PBE0@PBE gives trigonal ordered GaSe$_{0.875}$S$_{0.125}$ (P3m1) a calculated electronic band gap of 2.15 eV. PW91 predicts that trigonal ordered Ga$_{0.5}$Al$_{0.5}$N (P3m1) (-0.75% equibiaxial strain in (0001)) has a calculated electronic band gap of 2.67 eV. WC gives orthorhombic ordered Ta$_{0.5}$Nb$_{1.5}$CN (Pmm2) (+1% equibiaxial strain in (001)) a calculated electronic band gap of 0.00 eV. HSEsol gives orthorhombic Al$_2$B$_4$N$_3$As$_3$ (Amm2) (lattice fixed to that of Al$_2$B$_4$N$_3$P$_3$) a calculated electronic band gap of 0.94 eV. HSE06@PBE predicts that Ga3PAs2 (P3m1) (+2.25% shear strain between [0001] and [1-100]) has a calculated electronic band gap of 1.24 eV. vdW-DF-cx gives NaLiP2F12 (R-3m) (on the lattice of NaLiSb2F12) a calculated electronic band gap of 6.59 eV. PBE0@PBE predicts that trigonal LiCaGaF$_6$ (P$\bar{3}$1c) has a calculated electronic band gap of 9.45 eV. HSE06@PBE predicts that tetragonal ordered ZnS$_{0.5}$Se$_{0.5}$ (P$\bar{4}$m2) (-1.5% equibiaxial strain in (110)) has a calculated electronic band gap of 2.53 eV. AM05 gives tetragonal Fe$_4$Co$_3$Mn (P4/mmm) a calculated electronic band gap of 0.00 eV. DFT-r2SCAN predicts that tetragonal YScN$_2$ (P4/mmm) (under +3.6% shear between [001] and [110]) has a calculated electronic band gap of 0.36 eV. HSE06@PBE gives wurtzite BN (-1% equibiaxial strain in (11$\bar{2}$0)) a calculated electronic band gap of 6.52 eV. As measured, unstrained BN (hexagonal, P63/mmc) has a band gap of 6.4 eV (approximate). optB86b-vdW predicts that a 2D sheet of BaSnSe2Te has a calculated electronic band gap of 0.00 eV.